First-principles data

Task: estimate the HSE result for Ba₄Mn₄Sn₃Ge (space group I4mm, tetragonal) (remark: not the ground state).
Answer: net magnetization 1.64 Bohr magnetons per atom

Q: What does BLYP give for CrIr3 (space group R-3m)?
A: The net magnetization is 0.29 Bohr magnetons per atom.

Task: estimate the MGGAC result for GdGa3O6 (space group R3).
Answer: net magnetization 0.70 Bohr magnetons per atom

Q: What does r²SCAN give for Co₂Pt₈ZnCd (space group I4/mmm, tetragonal)?
A: The net magnetization is 0.47 Bohr magnetons per atom.

Task: estimate the GGA-PBEsol result for Mo₃Co (space group Pm3̄n, cubic).
Answer: net magnetization 0.33 Bohr magnetons per atom

Q: What does GGA-PBEsol give for Mg₂VO₄ (space group C2/m, monoclinic)?
A: The net magnetization is 0.14 Bohr magnetons per atom.

Q: What does PBEsol+SOC give for Ti4RhAu7 (space group C2/m)?
A: The net magnetization is 0.31 Bohr magnetons per atom.

Q: What does rVV10+SOC give for VSeCl (space group C2/m, monoclinic)?
A: The net magnetization is 0.13 Bohr magnetons per atom.

Task: estimate the WC result for L12 CrPd₃ (remark: not the ground state).
Answer: net magnetization 0.69 Bohr magnetons per atom

Q: What does r²SCAN give for LaPdMnGe₂ (space group I4̄m2, tetragonal) (pressure: 5 GPa)?
A: The net magnetization is 0.82 Bohr magnetons per atom.

Task: estimate the HSE result for MnGaSn (space group I4mm, tetragonal).
Answer: net magnetization 0.00 Bohr magnetons per atom

Q: What does LDA give for CaMn₂P₂ (space group P3̄m1, trigonal) (uniaxial strain ε = -1.5% along [0001])?
A: The net magnetization is 0.80 Bohr magnetons per atom.

Task: estimate the PBEsol+SOC result for Ti₂V₃CN₄ (space group P6̄m2, hexagonal) (constrained to the Ti₂Nb₃CN₄ lattice).
Answer: net magnetization 0.12 Bohr magnetons per atom

Q: What does OFR2 give for Fe7Ga (space group I4/mmm)?
A: The net magnetization is 2.11 Bohr magnetons per atom.

Q: What does GGA-PBEsol give for VAu4 (space group I4/m) (remark: not the ground state)?
A: The net magnetization is 0.35 Bohr magnetons per atom.
Measurements on it find a saturation moment per atom of 0.184 μB (Ni4Mo type).

Task: estimate the HSE result for V₆ZnAu (space group Pm3̄, cubic).
Answer: net magnetization 0.65 Bohr magnetons per atom